{"formula": "hexagonal Co1 Ge1 Ni1", "sg": "P63/mmc", "xc": "DFT (r2SCAN)", "net spin moment [μB/atom]": 0.00}
{"formula": "Fe2O3", "sg": "C2/c", "case": "transition: Curie", "xc": "r²SCAN+U fit to orders, Monte Carlo", "T_C from J_ij fitted to energies of spin configurations [K]": 832, "experiment": "Fe2O3 (γ, Fd-3m): Curie temperature = 590 °C (heated in pure helium, magnetization vs temperature)"}